{"compound": "Mg4ZnCd3In4", "space_group": "P-43m, No. 215", "method": "PBEsol", "cell volume per atom [Å3/atom]": 24}